Calculated properties

Calculations on H interstitial in the interfacial region of amorphous SiO2 on the (-201) surface of β-Ga2O3 (5.9 Å into the amorphous SiO2 from interface 2, bonded to 1 O at charge +1, bonded to 1 Si at charge -1) with HISS (remark: one site in one model; includes a wider rearrangement of the stack; not converged with the cell's size; its depth differs with its charge; the same calculation in HSE06 missed its lab check) yield an effective correlation energy U for defect charge q = 0 of -3.41 eV.
With r2SCAN meta-GGA, we obtain for interstitial H near the pseudomorphic Al0.25Ga0.75As/GaAs(001) interface (5.6 Å into the Al0.25Ga0.75As from interface 1, bonded to 1 As + 1 Ga at charge +1, bonded to 1 Al at charge -1) (remark: one site in one model; its depth differs with its charge; the same calculation in HSE06 missed its lab check) an effective correlation energy U for defect charge q = 0 of -0.90 eV.
Calculations on Ga-site Cu near the a-Al2O3/a-InGaZnO4 interface (0.5 Å into the amorphous InGaZnO4 from interface 2, at a site bonded to 5 O) with r2SCAN meta-GGA (remark: one site in one model) yield an effective correlation energy U for defect charge q = -1 of 1.19 eV.
Calculations on interstitial oxygen close to the interface of m-HfO2(001) with amorphous SiO2 (2.1 Å into the monoclinic HfO2 from interface 1, bonded to 1 O at charge +2, bonded to 1 Hf + 2 Si at charge -2) with r2SCAN meta-GGA (remark: one site in one model; includes a wider rearrangement of the stack; the defect moves or rebonds away from this site; not converged with the cell's size; its depth differs with its charge; the same calculation in HSE06 missed its lab check) yield an effective correlation energy U for defect charge q = +1 of -1.17 eV and an effective correlation energy U for defect charge q = 0 of 1.40 eV.
With HISS, we obtain for oxygen interstitial near the heterointerface of an amorphous SiO2 film on amorphous InGaZnO4 (1.8 Å into the amorphous SiO2 from interface 1, bonded to 2 Si at charge +2, bonded to 2 Si at charge -2) (remark: one site in one model; includes a wider rearrangement of the stack; the defect moves or rebonds away from this site; not converged with the cell's size; an unsure charge correction; its depth differs with its charge; the same calculation in HSE06 missed its lab check) an effective correlation energy U for defect charge q = +1 of -0.60 eV.
With HSE06 hybrid DFT, we obtain for oxygen interstitial near the heterointerface of an amorphous HfO2 film on amorphous InGa3Zn2O8 (0.2 Å into the amorphous InGa3Zn2O8 from interface 1, bonded to 1 Hf + 1 O + 1 Zn at charge 0, bonded to 1 Hf + 1 In + 1 Zn at charge -2) (remark: one site in one model; includes a wider rearrangement of the stack; the defect moves or rebonds away from this site; not converged with the cell's size; its depth differs with its charge; this method missed its lab check) an effective correlation energy U for defect charge q = -1 of -0.44 eV.
Calculations on H interstitial close to the Si(001)/Si2N2O interface (2.7 Å into the Si from interface 1, bonded to 1 N at charge +1, bonded to 1 Si at charge -1) with HSE06 hybrid DFT (remark: one site in one model; its depth differs with its charge; this method missed its lab check) yield an effective correlation energy U for defect charge q = 0 of -0.67 eV.
Calculations on H_i near Al2O3/In-terminated InAs(001) (7.1 Å into the InAs from interface 1, the upper cation-terminated (001) face of InAs against Al2O3, bonded to 1 As at charge +1, bonded to 1 In at charge -1) with HISS (remark: one site in one model; its depth differs with its charge; the same calculation in HSE06 missed its lab check) yield an effective correlation energy U for defect charge q = 0 of -0.97 eV.
With HSE06 hybrid DFT, we obtain for a Si vacancy near the interface of nitrided SiO2 on the polar faces of 4H-SiC (3.8 Å into the 4H-SiC from interface 2, the C face, (000-1), of 4H-SiC against nitrided SiO2, at a site bonded to 4 C) (remark: one site in one model; the defect moves or rebonds away from this site; this method missed its lab check) an effective correlation energy U for defect charge q = -1 of 0.45 eV.
Calculations on interstitial hydrogen close to the interface of o-Hf0.5Zr0.5O2(100) with amorphous Al2O3 (2.1 Å into the amorphous Al2O3 from interface 2, bonded to 1 O at charge +1, bonded to 1 Al at charge -1) with r2SCAN meta-GGA (remark: one site in one model; the same calculation in HSE06 missed its lab check) yield an effective correlation energy U for defect charge q = 0 of -3.31 eV.
With HSE06 hybrid DFT, we obtain for N on O's site near the interface of SiO2 on the polar faces of Al0.25Ga0.75N (1.2 Å into the amorphous SiO2 from interface 2, the N face, (000-1), of Al0.25Ga0.75N against SiO2, at a site bonded to 2 Si) (remark: one site in one model; includes a wider rearrangement of the stack; not converged with the cell's size; this method missed its lab check) an effective correlation energy U for defect charge q = +2 of 1.14 eV, an effective correlation energy U for defect charge q = +1 of 2.36 eV and an effective correlation energy U for defect charge q = 0 of -1.10 eV.
With r2SCAN meta-GGA, we obtain for a missing aluminum atom near the interface of Al0.25Ga0.75N coherently grown on GaN(0001) (4.2 Å into the Al0.25Ga0.75N from interface 1, the Ga face, (0001), of GaN against Al0.25Ga0.75N, at a site bonded to 4 N) (remark: one site in one model; the defect moves or rebonds away from this site; a broken-symmetry spin state; the same calculation in HSE06 missed its lab check) an effective correlation energy U for defect charge q = +2 of -0.29 eV and an effective correlation energy U for defect charge q = +1 of 0.00 eV.
With HISS, we obtain for interstitial H near the interface of HfSiO4 on Si(001) (0.2 Å into the amorphous HfSiO4 from interface 2, the lower (001) face of Si against HfSiO4, bonded to 1 O at charge +1, bonded to 1 Si at charge -1) (remark: one site in one model; its depth differs with its charge; the same calculation in HSE06 missed its lab check) an effective correlation energy U for defect charge q = 0 of 0.34 eV.
Calculations on La on Al's site near the interface of amorphous Al2O3 on amorphous InGa3Zn2O8 (0.4 Å into the amorphous InGa3Zn2O8 from interface 1, at a site bonded to 5 O) with TASK (remark: one site in one model; includes a wider rearrangement of the stack; involves a charge at which the stack's own anions bond to each other; not converged with the cell's size) yield an effective correlation energy U for defect charge q = +1 of -1.46 eV.
With TASK, we obtain for a vacancy on the Si site near the interface of SiO2 and relaxed Si0.5Ge0.5 (001) (3.3 Å into the Si0.5Ge0.5 from interface 2, at a site bonded to 2 Ge + 2 Si) (remark: one site in one model; a nearby site is lower; a lower state of another sort isn't counted; includes a wider rearrangement of the stack; the same calculation in HSE06 missed its lab check) an effective correlation energy U for defect charge q = 0 of 0.90 eV and an effective correlation energy U for defect charge q = -1 of 0.38 eV.
With DD-PBE0, we obtain for O2 as a molecular interstitial in an amorphous oxide with cation composition Ga:Zn = 2:1 (at a site beside a void where it rests at charge 0 as a triplet O2 molecule, with O bonded to no metal, and O bonded to no metal) (remark: a learned potential made the glass; not checked against measurements, and a related check on crystals missed; one site in one model) an effective U parameter (correlation energy) of -0.32 eV.
With HSE06 hybrid DFT, we obtain for Ga_Si near the Si3N4/Al0.25Ga0.75N heterointerface on the polar faces (5.6 Å into the amorphous Si3N4 from interface 1, the metal face, (0001), of Al0.25Ga0.75N against Si3N4, at a site bonded to 4 N) (remark: one site in one model; includes a wider rearrangement of the stack; involves a charge at which the stack's own anions bond to each other; this method missed its lab check) an effective correlation energy U for defect charge q = 0 of 0.16 eV.
Calculations on an interstitial O2 molecule in 1:1:2 amorphous In-Ga-Zn oxide (ratio In:Ga:Zn) (at a site beside a void where it rests at charge 0 as a triplet O2 molecule, with O bonded to no metal, and O bonded to no metal) with HISS (remark: a learned potential made the glass; not checked against measurements, and a related check on crystals missed; one site in one model; includes a lasting rearrangement of the glass) yield an effective U parameter (correlation energy) of -0.18 eV.
Calculations on interstitial H near the interface of GeO2 on Ge(110) (2.4 Å into the Ge from interface 2, bonded to 2 Ge at charge +1, bonded to 1 Ge at charge -1) with TASK (remark: one site in one model; the same calculation in HSE06 missed its lab check) yield an effective correlation energy U for defect charge q = 0 of -0.65 eV.
Calculations on a near-interfacial O_i defect in the a-SiO2/single-layer MoS2 heterostructure (7.8 Å into the amorphous SiO2 from interface 2, bonded to 1 O + 1 Si at charge 0, bonded to 2 Si at charge -2) with HSE06+D3(BJ) (remark: one site in one model; this method missed its lab check) yield an effective correlation energy U for defect charge q = -1 of -0.42 eV.
Calculations on an O vacancy near the a-Al2O3/ZnO(11-20) interface (5.3 Å into the amorphous Al2O3 from interface 2, at a site bonded to 3 Al) with TASK (remark: one site in one model; a nearby site is lower; a lower state of another sort isn't counted; not converged with the cell's size; a lower structure may be missing; the same calculation in HSE06 missed its lab check) yield an effective correlation energy U for defect charge q = +1 of -2.25 eV.
Calculations on an interstitial O2 molecule in amorphous In-Zn oxide (In:Zn = 1:1) (at a site beside a void where it rests at charge 0 as a triplet O2 molecule, with O bonded to no metal, and O bonded to In at 2.41 Å, In at 2.62 Å) with HISS (remark: a learned potential made the glass; not checked against measurements, and a related check on crystals missed; one site in one model) yield an effective U parameter (correlation energy) of 1.04 eV.
Calculations on O interstitial in 1:3:2 (In:Ga:Zn) amorphous In-Ga-Zn oxide (at a site where it rests at charge 0 as a peroxide ion, with O bonded to Ga at 1.94 Å, Ga at 2.12 Å, and O bonded to Zn at 2.02 Å, Ga at 2.16 Å, Zn at 2.19 Å) with HSE06 (relaxed in HSE06) (remark: a learned potential made the glass; not checked against measurements, and a related check on crystals missed; one site in one model; a lower form of another sort isn't counted) yield an effective U parameter (correlation energy) of -0.46 eV.
With HISS, we obtain for a missing Si atom close to the Al2O3/Si(001) heterointerface (4.6 Å into the Si from interface 2, the lower (001) face of Si against Al2O3, at a site bonded to 4 Si) (remark: one site in one model; a nearby site is lower; a lower state of another sort isn't counted; the same calculation in HSE06 missed its lab check) an effective correlation energy U for defect charge q = 0 of 0.63 eV.